DFT results

Compound, Symmetry, Functional, Remark, Electron effective mass [m0]
BeZn₂CdTe₄ (beryllium zinc cadmium telluride), "P-42m, no. 111", LDA, -, 0.15
RbLi₇O₄ (rubidium lithium oxide), "P-43m, no. 215", LDA, -, 0.56
MgZn₅Te₆ (magnesium zinc telluride), "P3m1, no. 156", r2SCAN, -, 0.12
CsIrS2, R3m, TASK, -, 0.57
Li2Ga2SeS3, C2, PBEsol, -, 0.30
Mg2AuGaS4, I-42m, PBEsol, -, 0.18
BeZnSn₂As₄ (beryllium zinc tin arsenide), "I-4, no. 82", HSE06, -, 0.08
SrSiN₂, "I-42d, no. 122", PBEsol, -, 1.03
Ca2SrZr2O7, I4/mmm, r2SCAN, -, 0.54
NaSbF₆, "R-3, no. 148", r2SCAN, -, 0.89
In3TaS4, I-43m, HSE06, -, 0.83
Pb₆SnSe₇ (lead tin selenide), "R-3m, no. 166", r2SCAN, doubtful, 0.15
CsAlTe₂ (cesium aluminum telluride), "C2/c, no. 15", PBEsol, -, 0.76
Cs₂Cd₂OSe₂, "C2/m, no. 12", r2SCAN+D3(BJ), -, 0.25
Cd₈S₇O, "P3m1, no. 156", WC, -, 0.10
BeZn4S4Se, Imm2, PBEsol, -, 0.19